DFT results

HSE06 run on Ga5P2As2Sb [R3m], at 3 GPa finished: theoretical band gap = 0.67 eV
r2SCAN run on orthorhombic Zn2Ca2SrBaTe6 [#38] finished: theoretical band gap = 1.85 eV